Compound  Symmetry  Method  Remark  ΔHf [eV per atom]
Ca1 Ga2 P4 Sr2  P1, #1  r2SCAN+D3(BJ)  doubtful: it includes the strain energy of another functional's geometry  -1.1